Calculated properties

| compound | space group | theory | remark | result |
|---|---|---|---|---|
| CdHgZn2S4 | Cm | MACE-MPA-0 (machine-learned potential) | - | G_VRH 21.14 GPa; VRH Young's modulus 56.44 GPa; Poisson's ratio ν_H in the Hill approximation 0.335; longitudinal wave speed c_L in a polycrystal 4.087 km s⁻¹; polycrystalline transverse sound velocity 2.035 km s⁻¹; Debye temperature (elastic) 238.2 K |
| SrAl2NbO6 | P-3m1 | MACE-MPA-0 (machine-learned potential) | - | G_VRH 53.18 GPa; VRH Young's modulus 141.9 GPa; elastic tensor component C11 163.6 GPa; elastic tensor component C12 105.0 GPa; elastic tensor component C13 129.5 GPa; elastic tensor component C33 306.6 GPa |
| LuMg2 | Fd-3m | MACE-MPA-0 (machine-learned potential) | - | G_VRH 24.75 GPa; VRH Young's modulus 61.91 GPa; elastic tensor component C11 69.01 GPa; elastic tensor component C12 27.59 GPa; elastic tensor component C44 27.88 GPa; Poisson's ratio ν_H in the Hill approximation 0.251 |
| PbCd2I6 | R3m | MACE-MPA-0+D3(BJ) (machine-learned potential) | - | G_VRH 7.91 GPa; VRH Young's modulus 20.09 GPa; elastic tensor component C11 31.58 GPa; elastic tensor component C12 13.46 GPa; elastic tensor component C13 6.64 GPa; elastic tensor component C33 20.13 GPa |
| Al4HfC4 | P-3m1 | SevenNet-l3i5 (machine-learned potential) | - | G_VRH 118.5 GPa; VRH Young's modulus 290.1 GPa; elastic tensor component C11 349.8 GPa; elastic tensor component C12 122.7 GPa; elastic tensor component C13 72.54 GPa; elastic tensor component C33 345.3 GPa |
| ZrWTe8 | P422 | MACE-MPA-0 (machine-learned potential) | - | G_VRH 25.77 GPa; VRH Young's modulus 62.97 GPa; elastic tensor component C11 77.84 GPa; elastic tensor component C12 22.92 GPa; elastic tensor component C13 9.96 GPa; elastic tensor component C33 98.62 GPa |
| Co4Ni3Al7 | P3m1 | SevenNet-l3i5 (machine-learned potential) | - | G_VRH 41.78 GPa; VRH Young's modulus 114.1 GPa; elastic tensor component C11 180.0 GPa; elastic tensor component C12 114.2 GPa; elastic tensor component C13 112.5 GPa; elastic tensor component C33 246.5 GPa |
| TaSbO5 | Pm | MACE-MPA-0 (machine-learned potential) | doubtful | G_VRH 78.61 GPa; VRH Young's modulus 206.2 GPa; Poisson's ratio ν_H in the Hill approximation 0.312; longitudinal wave speed c_L in a polycrystal 6.714 km s⁻¹; polycrystalline transverse sound velocity 3.511 km s⁻¹; Debye temperature (elastic) 482.5 K |